First-principles data

Compound	System	Functional	Remark	Result
bare TiN(100)	bis(ethylcyclopentadienyl)ruthenium adsorbed on a full inhibitor layer of chlorotrimethylsilane (bound by SiMe3Cl → SiC3H9* + Cl*; 2.2 per nm²), 1.78 nm² cell	transition-state theory on r²SCAN+rVV10	not checked against measurements; with estimated vibrations	Arrhenius activation energy for molecular desorption (250 °C) 0.67 eV; log10 of the prefactor of molecular desorption in s⁻¹ at 250 °C 18.2; log10 of the molecular desorption rate constant in s⁻¹ at 150 °C 10.3; log10 of the molecular desorption rate constant in s⁻¹ at 250 °C 11.8; log10 of the molecular desorption rate constant in s⁻¹ at 350 °C 12.8
amorphous HfO2 with 6.7×10¹⁴ OH/cm²	(cyclopentadienyl)tris(dimethylamido)hafnium adsorbed on a full inhibitor layer of (dimethylamino)trimethylsilane (bound by SiMe3(NMe2) + H* → SiC3H9* + C2H7N; 2.5 per nm²), lateral cell area: 1.19 nm²	transition-state theory on ωB97M-V//r²SCAN+rVV10	not checked against measurements; one patch of a glass that a learned potential made; with estimated vibrations	Arrhenius activation energy for molecular desorption (250 °C) 0.90 eV; log10 of the molecular desorption rate constant in s⁻¹ at 150 °C 8.3; log10 of the molecular desorption rate constant in s⁻¹ at 250 °C 10.4; log10 of the molecular desorption rate constant in s⁻¹ at 350 °C 11.8
amorphous Al2O3 with 7.2 OH per nm²	trimethylaluminium adsorbed on a full inhibitor layer of (dimethylamino)trimethylsilane (bound by SiMe3(NMe2) + H* → SiC3H9* + C2H7N; 2.7 per nm²), 1.11 nm² cell	transition-state theory on HSE06-D3(BJ)//r²SCAN+rVV10	not checked against measurements; one patch of a glass that a learned potential made; the slab has a lower form; with estimated vibrations	Arrhenius activation energy for molecular desorption (250 °C) 0.82 eV; log10 of the molecular desorption rate constant in s⁻¹ at 150 °C 9.8; log10 of the molecular desorption rate constant in s⁻¹ at 250 °C 11.7; log10 of the molecular desorption rate constant in s⁻¹ at 350 °C 12.9
clean (110) facet of Mo	MoCl5 adsorbed on a full inhibitor layer of 1,2,4-triazole (bound by triazole → C2H3N3*; 2.6 per nm²), lateral cell area: 1.54 nm²	transition-state theory on rev-vdW-DF2//r²SCAN+rVV10	not checked against measurements; with estimated vibrations	Arrhenius activation energy for molecular desorption (400 °C) 1.97 eV; log10 of the molecular desorption rate constant in s⁻¹ at 250 °C -1.0; log10 of the molecular desorption rate constant in s⁻¹ at 400 °C 3.3; log10 of the molecular desorption rate constant in s⁻¹ at 550 °C 6.0
clean (111) facet of Cu	bis(ethylcyclopentadienyl)ruthenium adsorbed on a full inhibitor layer of 2,2,6,6-tetramethyl-3,5-heptanedione (enol) (bound by Hthd → C11H19O2* + ½ H2; 1.3 per nm²), less one molecule per cell,, lateral cell area: 1.48 nm²	transition-state theory on r²SCAN+rVV10	not checked against measurements; the inhibitors move aside, over an unknown barrier; with estimated vibrations	Arrhenius activation energy for molecular desorption (250 °C) 1.07 eV; log10 of the prefactor of molecular desorption in s⁻¹ at 250 °C 18.2; log10 of the molecular desorption rate constant in s⁻¹ at 150 °C 5.5; log10 of the molecular desorption rate constant in s⁻¹ at 250 °C 8.0; log10 of the molecular desorption rate constant in s⁻¹ at 350 °C 9.6
amorphous Ta2O5 with 4.7 OH per nm²	HfCl4 adsorbed, 1.27 nm² cell	transition-state theory on r²SCAN+rVV10	not checked against measurements; one patch of a glass that a learned potential made; the slab has a lower form	Arrhenius activation energy for molecular desorption (250 °C) 2.10 eV; log10 of the prefactor of molecular desorption in s⁻¹ at 250 °C 17.9; log10 of the molecular desorption rate constant in s⁻¹ at 150 °C -7.1; log10 of the molecular desorption rate constant in s⁻¹ at 250 °C -2.3; log10 of the molecular desorption rate constant in s⁻¹ at 350 °C 0.9; log10 of the molecular desorption rate constant in s⁻¹ at 450 °C 3.2
methylated amorphous SiO2 (a model of SiOCH), with 2.8 Si-CH3 and 1.4 OH per nm²	RuO4 adsorbed on a full inhibitor layer of acetic acid (bound by AcOH + OH* → C2H3O2* + H2O; 0.7 per nm²), 1.45 nm² cell	transition-state theory on HSE06-D3(BJ)//r²SCAN+rVV10	not checked against measurements; one patch of a glass that a learned potential made; the slab may have a lower form; with estimated vibrations	Arrhenius activation energy for molecular desorption (250 °C) 0.56 eV; log10 of the molecular desorption rate constant in s⁻¹ at 150 °C 8.7; log10 of the molecular desorption rate constant in s⁻¹ at 250 °C 10.0; log10 of the molecular desorption rate constant in s⁻¹ at 350 °C 10.9
a-Si3N4 surface bearing 4.3 NH2 groups and 4.3 NH groups per nm²	bis(cyclopentadienyl)ruthenium adsorbed on a full inhibitor layer of butanal (bound by butanal → C4H8O*; 0.9 per nm²), lateral cell area: 1.16 nm²	transition-state theory on optB88-vdW//r²SCAN+rVV10	not checked against measurements; one patch of a glass that a learned potential made; the slab has a lower form; with estimated vibrations	Arrhenius activation energy for molecular desorption (250 °C) 0.95 eV; log10 of the molecular desorption rate constant in s⁻¹ at 150 °C 4.9; log10 of the molecular desorption rate constant in s⁻¹ at 250 °C 7.1; log10 of the molecular desorption rate constant in s⁻¹ at 350 °C 8.6